Computed values

[PET-OMat-S (machine-learned potential)] Cu4HfIr (F-43m, cubic): volume per atom = 13.4 Å^3/atom